First-principles data

formula; case; theory; result
polar orthorhombic (Pca21) Hf0.5Zr0.5O2; clamped to the polar phase's (111) plane at +2% biaxial strain, in its own lowest orientation, one quasi-random Hf16Zr16O64 cell; r²SCAN+rVV10; "average Bader charge of Hf 2.73 e; average Bader charge of Zr 2.69 e; average Bader charge of O -1.36 e"
o-HfO2 (Pbcn); clamped to the polar phase's (111) plane at +2% biaxial strain, in its own lowest orientation; r²SCAN+rVV10; "average Bader charge of Hf 2.74 e; average Bader charge of O -1.37 e"